Calculated properties

| formula | symmetry | case | method | WF [eV] | experimental value |
|---|---|---|---|---|---|
| (231)-oriented MnAl₄ surface | I4/m | - | DFT (r2SCAN) | 4.1 | - |
| (10-13)-oriented GdAl₂Ge₂ surface | P-3m1 | - | DFT (r2SCAN) | 4.1 | - |
| Ba2Ag5Sn3 | Ibam | (010) surface | r²SCAN+rVV10 | 3.8 | - |
| (11-21)-oriented Sc₂NbB₆ surface | P6/mmm | - | DFT (r2SCAN) | 4.0 | - |
| (121)-oriented UAl₄ surface | Imma | - | DFT (r2SCAN) | 3.9 | - |
| (111)-oriented B2 ScAg surface | Pm-3m | - | DFT (r2SCAN) | 3.2 | - |
| Zr2CuSi2 | C2/m | (20-1) surface | DFT (r2SCAN) | 3.2 | - |
| (211)-oriented Ta₄GaB surface | P4/nbm | - | DFT (r2SCAN) | 4.6 | - |
| (20-1)-oriented AgSn₂Se₃ surface | C2/m | - | r²SCAN+rVV10 | 4.7 | - |
| (201)-oriented Sc₂MgGa₂ surface | P4/mbm | - | DFT (r2SCAN) | 4.0 | - |
| (110)-oriented YAg₂ surface | I4/mmm | - | DFT (r2SCAN) | 3.6 | - |
| Ag3Al | Pmmn | (121) surface | DFT (r2SCAN) | 4.4 | - |
| (110)-oriented La₅CuAg₄ surface | P4/mmm | - | DFT (r2SCAN) | 3.0 | - |
| (001)-oriented Ti₂Mo₃Si₃ surface | I4/m | - | DFT (r2SCAN) | 4.0 | - |
| Bi2Sb2S3 | R-3m | (0001) surface | r²SCAN+D4 | 5.0 | - |
| (102)-oriented GaSb surface | P4/nmm | - | r²SCAN+rVV10 | 4.5 | GaSb (zincblende, F-43m): work function = 4.76 eV |